{"compound": "CsAuTe (001)", "space_group": "Pmma, no. 51", "system": "thickness t = 7.3 Å", "method": "HSE06", "E_surf [J/m^2]": 0.07}